Simulation summary

At the r²SCAN level, hexagonal PtZn₂ (P-6m2) (non-spin-polarized) shows a formation energy of -0.39 eV per atom.
At the r²SCAN level, triclinic Cu₅FO₄ (P-1) shows a formation energy of -0.84 eV per atom.
At the r²SCAN level, orthorhombic Fe₃H₂N₃ (Cmcm) shows a formation energy of -0.09 eV per atom.
At the r2SCAN+rVV10 level, trigonal Cr₂SnTe₅ (P3) shows a formation energy of -0.34 eV per atom.
According to r²SCAN, CoRhSi (Pnma) has a formation energy of -0.55 eV per atom.
According to r2SCAN+rVV10, monoclinic As₅Mo₃ (Cm) has a formation energy of -0.23 eV per atom.
According to r²SCAN, hexagonal AuMgO₃Y (P6₃mc) has a formation energy of -2.58 eV per atom.
According to PBEsol, rhombohedral GeLiMgNbO₆ (R3) has a formation energy of -2.37 eV per atom.
At the r²SCAN level, monoclinic Ga₂O₅Zr (C2/c) shows a formation energy of -2.52 eV per atom.
At the r²SCAN level, FeRh2Al3 (P-3m1) shows a formation energy of -0.83 eV per atom.
According to r2SCAN+U, orthorhombic FeMn₂MoO₆ (Pna2₁) has a formation energy of -1.93 eV per atom.
According to r2SCAN+rVV10, CTeO5 (C2/m) has a formation energy of -1.00 eV per atom.